First-principles data

6H-carborundum, started as P63mc / LAK (remark: doubtful: it includes the strain energy of another functional's geometry) / relative total energy (R3m phase taken as zero) -0.16 meV/atom